First-principles data

formula	space group	system	functional	remark	defect formation energy [eV]
Y3RhZn2	P4/mmm	neutral Y vacancy (VY) (8-fold site), 24-atom supercell, elemental reference states	r²SCAN	-	2.43
Mg5Zn	R32	neutral Mg-on-Zn antisite, 48-atom cell, Zn-rich	r2SCAN+D3(BJ)	-	0.01
SrInP	P3m1	neutral Sr vacancy, 27-atom cell, from the pure elements	PBEsol	doubtful	3.24
AuCu7Sn8	P-3m1	neutral Sn vacancy (VSn) (site 3 of 4), 48-atom supercell, elemental reference states	r2SCAN+D3(BJ)-ATM+SOC	doubtful: it includes the strain energy of another functional's geometry	1.76
B2 RhGa	Pm-3m	neutral Rh vacancy (VRh), supercell of 32 atoms, under rhodium-rich conditions	vdW-DF2	doubtful: it includes the strain energy of another functional's geometry	-0.14
Sr3Zn2Sn2	Immm	neutral Sn interstitial, 35-atom cell, from the pure elements	PBEsol	doubtful: a reported test of magnetic order or of stability may not show what is said of it	0.18
ScIn4AlN6	C2	neutral In vacancy (VIn) (site 3 of 4), 36-atom supercell, elemental reference states	HSE06	doubtful: it includes the strain energy of another functional's geometry	5.89
Mg2La3Pt2AuIn	Amm2	neutral La interstitial, 36-atom cell, from the pure elements	HSE06	doubtful: it includes the strain energy of another functional's geometry	3.06
Mg3CdZn2S6	R3m	neutral Zn vacancy (site 1 of 2), 48-atom cell, from the pure elements	PET-OMat-S (machine-learned potential)	-	3.76
HgBa2CuO4	P4/mmm	neutral Hg vacancy (VHg), 32-atom supercell, elemental reference states	vdW-DF-cx	doubtful: it includes the strain energy of another functional's geometry	1.88
AgCu2SbSe4	I-42m	neutral Sb antisite on the Se site (SbSe), 32-atom supercell, elemental reference states	PBEsol	-	0.69
MnAlSi	Pnma	neutral Si vacancy (VSi), 24-atom supercell, elemental reference states	PET-OMat-S (machine-learned potential)	-	2.71
Mg4RhPd2Ag	R-3m	neutral Ag antisite on the Pd site (AgPd), 32-atom supercell, elemental reference states	PET-MAD-S 1.6 (machine-learned potential)	-	1.04
LaIn2BiSe4	P2/m	neutral In vacancy (VIn) (site 2 of 2), 32-atom supercell, elemental reference states	HSE06	doubtful: it includes the strain energy of another functional's geometry	0.71
LaAgGa2Al	I-4m2	neutral Ag self-interstitial (Ag_i), 25-atom supercell, elemental reference states	r²SCAN	-	2.83
KLaGeS4	P21	neutral Ge vacancy (VGe), 28-atom supercell, elemental reference states	PBEsol+D3(BJ)	doubtful: it includes the strain energy of another functional's geometry	3.63